Calculated properties

Within r²SCAN+rVV10, an unsupported (111) nanosheet comprising 5 cationic layers of m-HfO2 (P21/c) (with 6 adsorbed H2O per face in a 49 Å² surface unit cell) (remark: not checked against measurements; some molecules are loosely bound and turn easily; sensitive to the arrangement of H) is found to have a size of the vacuum-level shift from one face to the other of 0.01 eV and a ΔIP vs. bare film (bulk VBM reference, mean of both surfaces) of -1.35 eV.

a freestanding Hf0.5Zr0.5O2 membrane with (101) faces and 3 cation layers, derived from the tetragonal P42/nmc polymorph (indexed with a = 3.6 Å, b = 3.6 Å, c = 5.2 Å, alternating Hf/Zr layers, coverage of 4 H2O per 45 Å² surface cell on each side) was studied in r²SCAN on r²SCAN+rVV10 geometries (remark: not checked against measurements; it may have no barrier to the lower form; sensitive to the arrangement of H; only metastable), where its size of the vacuum-level shift from one face to the other equals 0.03 eV.

Within HSE06 on r²SCAN+rVV10 geometries, a free-standing (100) film of 6 cation layers cut from antipolar orthorhombic (Pbca) ZrO2 (indexed on a 10.1 × 5.3 × 5.1 Å cell, with 1 NH3 taken up on each face per 27 Å² cell) (remark: not checked against measurements; sensitive to the arrangement of H) is found to have a size of the vacuum-level shift from one face to the other of 0.01 eV and a ΔIP vs. bare film (bulk VBM reference, mean of both surfaces) of -2.03 eV.

a free-standing (100) film of 6 cation layers cut from rutile (P42/mnm) TiO2 (2×2 cell, with 1 H2O taken up on each face per 54 Å² cell) was studied in PBEsol on r²SCAN+rVV10 geometries (remark: not checked against measurements; sensitive to the arrangement of H), where its size of the vacuum-level shift from one face to the other equals 0.01 eV.